DFT results

We ran rMS-RPBEl on tetragonal SrS2 (I4/mcm) and found that its volume is 25 Å³ per atom. We ran PBEsol on CdPb4S2Se3 (Imm2) (on the lattice of CdHg4S2Se3) (remark: without LO-TO splitting) and found that its highest zone-center phonon frequency is 278 cm⁻¹. When tetragonal CeNI (P4/nmm) is calculated with B3PW91, the calculated band gap is 2.6 eV. We ran MACE-MPA-0 (machine-learned potential) on tetragonal Be2GePbP4 (I-4) and found that its lowest optical phonon at the zone centre (negative if imaginary) is 83.91 cm⁻¹.